Computed values

trigonal ZrTaN2 (space group P-3m1)
functional: PBEsol
near-Fermi-level density of states (DOS, window half-width ≈ 0.2 eV): 0.405 states/eV per atom
average electron speed at the Fermi level: 4.953 10⁵ m/s
Voigt–Reuss–Hill shear modulus: 194.3 GPa
Young's modulus (Voigt–Reuss–Hill average): 476.2 GPa
elastic modulus C11: 521.1 GPa
elastic modulus C12: 144.0 GPa

cubic NbCoGe (space group F-43m)
functional: r2SCAN
atomic volume: 15.2 Å³ per atom

rhombohedral CaAl4As4Se (space group R3m)
functional: LDA
remark: doubtful
average electron effective mass: 0.13 mₑ

hexagonal Hf3Sn (space group P63/mmc)
functional: PBEsol
atomic volume: 20.9 Å³ per atom